Simulation summary

- ordered Hf₀.₅Zr₀.₅O₂ in Pc, No. 7, Al_Hf-Y_Hf pair, polar orthorhombic phase, Hf and Zr in alternate (001) planes, charge -1, spin 1/2, about C1 symmetry, nucleus: Zr with 7 O at 2.02 to 2.33 Å, 2.33 Å from the atom with the most spin: DD-PBE0 on HSE06 geometries (remark: this charge is never the stable one) quadrupole coupling eQVzz/h of ⁹¹Zr -42.9 MHz, net spin on the atom (in its Voronoi cell) -0.007 electrons
- dissociation of adsorbed TiF₄ into TiF₃* and F* on Al-terminated Al₃Ti(110) bearing 5.7 C₂H₅ per nm², 1.4 nm² of surface per periodic cell: optB88-vdW//rev-vdW-DF2 (remark: the same calculation in rev-vdW-DF2 missed its lab check on clean surfaces' barriers; the surface itself rearranges; the layer rearranges into a higher form than its reference, and a lower one may exist; an adsorbed state may be short-lived; the barrier may be too high, as the path starts above the reactants' lowest state; the saddle has no imaginary mode on a rigid slab) activation barrier from the adsorbed reactant 0.79 eV
- diamond cubic Si in Fd-3m, Au on Si's site next to Se on Si's site, charge -1, atom: Se with 3 Si at 2.42 Å and 1 Au at 2.73 Å, part of the defect: r2SCAN ΔSCF (remark: such values missed their lab check, which had only other elements; one k-point can split like atoms by about 0.3 eV) initial-state part of the Se 3d shift (relative to Se on Si's site at charge 0) -0.17 eV
- gaseous Ge(CH2SiMe3)Cl3, name: trichloro(trimethylsilylmethyl)germane: G0W0@ωB97X-D3(BJ)//ωB97X-D3(BJ) (remark: not checked against measurements) binding energy of occupied level 15 (counted from the highest, with levels of like energy grouped) 22.4 eV, binding energy of occupied level 16 (counted from the highest, with levels of like energy grouped) 23.5 eV, binding energy of occupied level 17 (counted from the highest, with levels of like energy grouped) 24.8 eV, binding energy of occupied level 18 (counted from the highest, with levels of like energy grouped) 26.1 eV
- interstitial oxygen near the interface between amorphous Al₂O₃ and bixbyite In₂O₃(001), 7.5 Å into the bixbyite In2O3 from interface 1, bonded to 1 In + 2 O at charge +2, bonded to 4 In at charge -2: hybrid DFT (HSE06) (remark: one site in one model; one charge is only metastable; the defect moves or rebonds away from this site; its depth differs with its charge; this method missed its lab check) transition level above valence band of bixbyite In2O3 (0/-1) 2.88 eV, transition level below conduction band of bixbyite In2O3 (0/-1) -0.27 eV, transition level above valence band of amorphous Al2O3 (0/-1) 2.97 eV, transition level below conduction band of amorphous Al2O3 (0/-1) 2.47 eV
- surface reaction cyclo[C(CH₃)(NCH₃)N(CH₃)SiH](a) → SiHC(CH₃)(NCH₃)₂(a) on the Ni(111) facet: optB88-vdW//rev-vdW-DF2 (remark: not checked against measurements) reaction energy (each species adsorbed separately) 0.67 eV
- SiO₂(101) (α-cristobalite, 4.9 single silanols/nm²), band of the rock of CH3 bonded to In (the higher in wavenumber of 2 such; 2 modes per cell) at the reacting site after the step Hf-O-H* + InMe3 → Hf-O-InMe2* + CH4 (earlier: HfCl4 binds at O-H and loses Cl as HCl, then H2O replaces the grafted group's Cl with OH, releasing HCl (three times)), cell covering 1.6 square nanometres: DFT (PBEsol) (remark: not checked against measurements; noisy force constants; the product may have lower forms; rough, from few k-points) infrared intensity (per cell, summed over both in-plane directions) 77 km/mol
- Mg at the symmetric Σ9 (114)[11̄0] tilt GB in Cu (fcc), taking the place of copper atoms, 3.69 solute atoms per square nanometre: LAK + Landauer transport (remark: the same calculation in r2SCAN missed its lab check on pure metals' clean boundaries; a lower structure may exist; may not be converged) specific resistance added to the clean boundary's 0.019 fΩ m², specific resistance 0.141 fΩ m², mean electron reflection probability 13.7 %, Landauer conductance per area 0.9750 ×10¹⁵ S/m²
- the aqueous cleavage of the Si-Si bond of SiH2(SiH3)-SiH3 (a cluster model of silicon) by OH⁻, 2 further explicit waters, etchant at 1 mol/L, associative path: PBE0-D3(BJ)/SMD//B3LYP-D4 (remark: this method missed its lab check) Gibbs energy barrier at 25 °C (largest rise from the reactants or any minimum reached first) 42.7 kJ/mol, log10 of the Eyring rate per bond in s⁻¹ (25 °C, 1 mol/L of etchant) 5.3
- H_i defect in amorphous In-Ga-Zn oxide, cation ratio In:Ga:Zn = 3:1:2, mean over samples, Fermi level at the conduction band minimum, against ½H₂: hybrid DFT (HSE06) (remark: a learned potential made the glass; the activation energy is too high, to judge by measurements) lowest formation energy plus long-range migration barrier (charge +1) -0.03 eV
- amorphous In-Ga-Zn oxide (In:Ga:Zn = 4:1:1), O atom (bonded to 2 In and 2 Zn; 3.68 Å from the defect) at an O vacancy with one H 3.6 Å away (charge -1; as H on metal; the missing O was bonded to 2 In, 1 Ga and 1 Zn; the metals nearest to the vacant site are Zn at 1.8 Å, In at 1.8 Å, Zn at 2.5 Å, In at 2.7 Å and In at 3.5 Å): LAK on r2SCAN geometries (remark: such values missed their lab check; a learned potential made the glass; it may ionize in a larger cell; metals trap two of the electrons, and in HSE06 such forms are almost never as stable as charge +1) quadrupole coupling C_Q of ¹⁷O 1.81 MHz
- addition reaction MoO₂Cl₂ + GeH₄ → Mo(GeH₃O)(OH)Cl₂ in the gas phase: ωB97X-D3(BJ) reaction entropy at 298 K and 1 bar -109.2 J/(mol K), zero-point contribution to the reaction enthalpy 11.5 kJ/mol
- GaAlSb2 in P-4m2, interstitial C, an ordered alloy: DD-RSH-CAM (remark: a lower state may be missing; spin-orbit coupling matters here, and is left out; this method missed its lab check) transition level above valence band (+1/0) 0.15 eV, transition level below conduction band (+1/0) 1.01 eV
- monoclinic HfO2 in P21/c, Cd on Hf's site, charge 0: DFT (r2SCAN) (remark: such values missed their lab check) initial-state O 1s binding-energy shift from the perfect crystal (one atom 2.1 Å from the defect's centre) -0.15 eV, initial-state O 1s binding-energy shift from the perfect crystal (one atom 2.2 Å from the defect's centre, the lower in value of 2 sorts there) -0.45 eV, initial-state O 1s binding-energy shift from the perfect crystal (one atom 2.2 Å from the defect's centre, the higher in value of 2 sorts there) -0.38 eV, initial-state O 1s binding-energy shift from the perfect crystal (one atom 2.3 Å from the defect's centre, the lower in value of 2 sorts there) -0.28 eV, initial-state O 1s binding-energy shift from the perfect crystal (one atom 2.3 Å from the defect's centre, the higher in value of 2 sorts there) -0.11 eV, initial-state O 1s binding-energy shift from the perfect crystal (one atom 2.4 Å from the defect's centre) -0.53 eV
- (100) HfF₄ surface, reaction Hf(OH)* + F* + H2O(g) → Hf(OH)2* + HF(g) at a top Hf atom (originally bonded to 6 F), simulation cell with a 1.52 nm² cross-section parallel to the surface: rev-vdW-DF2//r2SCAN+rVV10 (remark: not checked against measurements) reaction energy of the ligand's uptake 0.27 eV
- oxidation by aqueous H₂O₂ of the Si–Si bond in silicon modeled as a SiH(SiH₃)₂–SiH₃ cluster, explicit solvation by 6 extra waters, 1 molar etchant, oxidation in more than one elementary step: PBE0-D3(BJ)/SMD//B3LYP-D4 (remark: this method missed its lab check; the change with temperature is unreliable) log10 of the Eyring rate per bond in s⁻¹ (80 °C, 1 mol/L of etchant) -4.6
- cubic Y2O3 in Ia-3, Bi on Y's site, charge -3, spin 1/2, on the Y site with 6 O at a mean 2.28 Å, about C1 symmetry, nucleus: O with 3 Y at 2.13 to 2.37 Å and 1 Bi at 2.41 Å, 2.41 Å from the atom with the most spin: DD-PBE0 on HSE06 geometries (remark: this charge is never the stable one) isotropic ¹⁷O hyperfine coupling a -21.5 MHz, axial ¹⁷O hyperfine coupling b (A∥ = a + 2b) -9.69 MHz, quadrupole coupling eQVzz/h of ¹⁷O -2.53 MHz, net spin on the atom (in its Voronoi cell) 0.078 electrons
- amorphous In-Zn oxide (In:Zn = 2:1), O atom (bonded to 3 In; 2.82 Å from the defect) at an O vacancy (charge +2; the missing O was bonded to 3 In and 1 Zn; nearest metals In at 2.3 Å, Zn at 2.4 Å, In at 2.7 Å, In at 2.8 Å and In at 3.0 Å): DFT (r2SCAN) (remark: such values missed their lab check; a learned potential made the glass; includes a lasting rearrangement of the glass) quadrupole coupling C_Q of ¹⁷O 4.19 MHz, field-gradient asymmetry η 0.26
- polar orthorhombic (Pca21) HfO₂ with Lu on 6.25% of the cation sites and compensating vacancies on 1.56% of the O sites, on a (111) polar-phase template at +2% epitaxial strain, in its own energetically favored orientation, one Hf₃₀Lu₂O₆₃ quasirandom configuration: DFT-LDA (remark: not checked against measurements) energy relative to the polar Pca21 film 0.0 meV per formula unit
- Ta(CH₃)NCl₂* → TaNCl₂* + CH₃* on the N-terminated ε-TaN(101̄1) surface: RPBE//rev-vdW-DF2 (remark: an earlier saddle may be higher) activation barrier from the adsorbed reactant 0.69 eV
- bond-breaking step CH₃CH(CH₃)OH* → CH₃CH(CH₂)OH* + hydrogen adatom on molybdenum (110) with a preadsorbed CO density of 10.7 nm⁻², 1.12 nm² of surface per periodic cell: harmonic transition-state theory on RPBE//rev-vdW-DF2 (remark: may be too fast, as any rise to the separated fragments isn't counted; the reactant is unbound in this method, so this means little) log10 of the forward rate constant in s⁻¹ (200 °C) -20.6, log10 of the forward rate constant in s⁻¹ (300 °C) -15.3, log10 of the forward rate constant in s⁻¹ (400 °C) -11.5
- rock-salt MgO, Na_Mg-V_Mg pair, charge -1, spin 1, about C2v symmetry, nucleus: O with 5 Mg at 2.02 to 2.07 Å, 3.08 Å from the atom with the most spin, mean of 2 alike: r2SCAN on HSE06 geometries (remark: in a test radical the isotropic part was over 25% off the all-electron value) isotropic ¹⁷O hyperfine coupling a -6.93 MHz, axial ¹⁷O hyperfine coupling b (A∥ = a + 2b) -7.30 MHz
- AlCl₃(ad) → AlCl₂(ad) + Cl(ad) on Al/Co-terminated CoAl(110) precovered with 17.6 × 10¹⁴ Co atoms/cm², 0.91 nm² of surface per periodic cell: optB88-vdW//rev-vdW-DF2 (remark: the same calculation in rev-vdW-DF2 missed its lab check on clean surfaces' barriers; an adsorbed state may be short-lived; it may split as it lands; no saddle was found on the path; further bonds break past the saddle) energy of the proposed path's top above the adsorbed reactant 0.20 eV
- HNMe2 adsorbed on bare TiC(100), coverage 0.82 per nm², intact: vdW-DF2 shortest bond from adsorbate N to surface Ti 2.44 Å
- clean Ge(100)-p(2×2) with buckled dimers, C atom (bonded to 3 H and N; one of 6 alike) of intact adsorbed SiH(NMe2)3, adsorbate coverage of 0.78 per nm²: r2SCAN on r2SCAN+rVV10 geometries Bader charge of C (ground state) 0.51 e, Bader charge of C (with the core hole, counting its charge) -0.73 e, adsorbate's gain of Bader electrons with the core hole (which overstates the charge transfer) 0.20, range of the initial-state C 1s shifts over the like atoms (highest less lowest) 0.28 eV
- wurtzite AlN in P6₃mc, No. 186, B_Al-Sc_Al pair, charge +1, spin 1/2, about Cs symmetry, nucleus: N with 1 B at 1.48 Å, 2 Al at 1.93 Å and 1 Sc at 2.12 Å, 3.25 Å from the atom with the most spin: DD-PBE0 on HSE06 geometries isotropic ¹⁴N hyperfine coupling a 1.42 MHz, axial ¹⁴N hyperfine coupling b (A∥ = a + 2b) 1.32 MHz, quadrupole coupling eQVzz/h of ¹⁴N 1.06 MHz, net spin on the atom (in its Voronoi cell) 0.022 electrons
- bare rutile TiO2(110), ordered monolayer of the carboxylic acid C12H24O2 (R-COOH → RCOO* + H*, R = undecyl, H* on a surface anion), 3.49 molecules per nm², 2 per cell: rev-vdW-DF2 (remark: sensitive to the slab's thickness) number of gauche bonds in the tails 0 per cell, mean number of bonds to the surface 1.5 per molecule, mean bond length from the molecule's O to the surface's Ti 2.07 Å
- bare GaN(10-10), ordered monolayer of the amine C6H7N (R-NH2 → RNH2*, R = phenyl), 3.04 molecules per nm², 1 per cell: rev-vdW-DF2 (remark: not checked against measurements; protons moved, so the layer isn't quite the equation's product) reaction energy per molecule (from the uncoated surface and the gas, negative if favourable) -2.63 eV, reaction energy per area (from the uncoated surface and the gas, negative if favourable) -8.0 eV/nm²
- insertion channel of the gas-phase SiHCl + TaCl₅ reaction leading to Ta(SiHCl₂)Cl₄: PBE0-D3(BJ)//ωB97X-D3(BJ) (remark: the same calculation in ωB97M-V missed its lab check on transition metals' reaction enthalpies; an atom bridges the metal and another atom in the product) reaction enthalpy at 298 K -180.5 kJ/mol
- clean β-Ga₂O₃(010) surface, F atom (in F4Mo; bonded to Mo, and to Ga of the surface; F-Mo 2.15 Å, F-surface Ga 1.87 Å) of reacted MoF6 (split into F4Mo (on Ga and O) and 2 × F (on Ga)), adsorbate coverage of 0.73 per nm²: r2SCAN+rVV10 (remark: the surface is metastable, as it has a lower form; other products may be lower) height above the adsorbate-free surface's top heavy atom 1.8 Å
- amorphous In-Ga-Zn oxide (In:Ga:Zn = 5:1:3), Zn atom (with a share of the trapped electrons; neighbours O at 2.01, 2.03 and 2.04 Å; nearest metal Zn at 2.66 Å; 1.55 Å from the defect) at an O vacancy (charge 0; the missing O was bonded to 2 In and 2 Zn; nearest metals Zn at 1.6 Å, Zn at 1.7 Å, In at 2.0 Å, In at 2.3 Å and Ga at 3.3 Å): HSE06 ΔSCF on r2SCAN geometries (remark: not checked against measurements; a learned potential made the glass; the structure isn't a minimum in HSE06) core-level Zn 2p binding-energy shift (relative to its element's mean in the defect-free film) 0.48 eV
- Ni₂Si in Pnma, No. 62, freestanding nanowire (growth direction [100], diameter 0.47 nm), 8 atoms per unit cell, composition Ni₅Si₃: DFT (r2SCAN) (remark: not checked against measurements; magnetic here, unlike the bulk, perhaps spuriously) excess energy over the bulk crystal (0 K, surplus atoms referred to diamond Si) 1.293 eV/atom, excess energy per nominal surface area (0 K, surplus atoms referred to diamond Si) 2.28 J/m²